Simulation summary

Rh$_{2}$Zn$_{3}$ (No. 83) / anisotropic Eliashberg theory in r2SCAN / r2SCAN superconducting critical temperature from the anisotropic Eliashberg equations with any spin–orbit coupling (SOC) correction applied 0.0 K
MnPt7 (Fm-3m) / r2SCAN / density ρ 19.44 g/cc / energy above the lowest-energy combination of other phases 0 meV atom⁻¹ / cohesive energy E$_{c}$ 5.65 eV per atom / total density of states (TDOS) at E$_{F}$ 1.15 per eV per atom
Hf2Sb3Te (Pnnm) / r2SCAN+rVV10 / ΔE$_{f}$ -0.52 eV per atom
NbSiSb (No. 129) / r2SCAN, from the optical spectrum / intraband plasma frequency 2.39 eV